DFT results

GGA-PBE predicts that tetragonal SrHfO₃ has a ΔH_f of -3.40 eV/atom. Experimentally, SrHfO3 (Pnma) has a formation enthalpy of -426.26 kcal/mol (298 K).
PET-MAD-S 1.6 (machine-learned potential) gives tetragonal SrCaPCl (P4/mmm) a ΔH_f of -1.85 eV/atom.
optB88-vdW gives rhombohedral NbMoCN (R3m) (remark: doubtful: it includes the strain energy of another functional's geometry) a ΔH_f of -0.67 eV/atom.
GGA-PBEsol gives orthorhombic GaVS₄ (Cmmm) a ΔH_f of -0.52 eV/atom.
SevenNet-0+D3(BJ) (machine-learned potential) gives MgSc2ZrO6 (P4/mmm) a ΔH_f of -2.62 eV/atom.
LAK gives cubic CdZrO₃ a ΔH_f of -2.52 eV/atom.
PBE+D3(BJ) predicts that rhombohedral Al₅Sb₄As (R3m) has a ΔH_f of -0.15 eV/atom.
PBE+D3(BJ) predicts that hexagonal SnMoS₄ (P6̄m2) has a ΔH_f of -0.53 eV/atom.